Q: What does HSE give for Rb2K2TiSiF12 in #164?
A: The calculated lowest direct bandgap is 6.92 eV.

Q: What does HSE give for the lithium indium selenide LiInSe2 in #166?
A: The calculated lowest direct bandgap is 1.89 eV, the volumetric mass density is 5.39 g/cm^3 and the energy relative to competing phases is 91 meV per atom.
When LiInSe2 (Pna21) is measured, the band gap is 2.85 eV. When LiInSe2 (orthorhombic, Pna21) is measured, the density is 4.47 g/cm³.

Q: What does HSE give for the cadmium iridium oxide Cd3IrO6 in #148?
A: The calculated lowest direct bandgap is 1.66 eV.

Task: estimate the B3LYP result for GeWO4 in #52.
Answer: calculated lowest direct bandgap 3.20 eV, calculated band gap with SOC 3.09 eV, volumetric mass density 6.44 g/cm^3 and energy relative to competing phases 44 meV per atom

Q: What does HSE give for LiMoAsS in R3m?
A: The calculated lowest direct bandgap is 1.90 eV.

Q: What does r2SCAN+rVV10 give for Y2NiSnSe6 in P21/m?
A: The calculated lowest direct bandgap is 0.39 eV.

Q: What does HSE give for Ca2Bi2(PO4)3Cl in P1?
A: The calculated lowest direct bandgap is 5.26 eV.

Q: What does HSE give for Pr8Ru4O19 in P-4 (remark: 4f levels left out)?
A: The calculated lowest direct bandgap is 1.62 eV.